Computed values

compound, system, theory, remark, net Mo gain per ALD cycle at a substrate temperature of 300 °C [atoms/nm²], net Si gain per ALD cycle at a substrate temperature of 300 °C [atoms/nm²]
thermal atomic layer deposition of MoSi₂ on the Si-terminated (101̄1) surface of hexagonal MoSi₂ using MoF₅ followed by SiH₂I₂, "doses: 10 Pa for 2 s then 100 Pa for 10 s, with 5 s purges", a mean-field microkinetic model on rev-vdW-DF2 (worse than guessing on published processes), "this model missed its lab check; some by-products' volatility is assumed; saturation is unsure, as dense layers rebuild the surface; self-limited growth, off the film's composition; the amount may depend on the film's assumed reach", 2.8, 1.6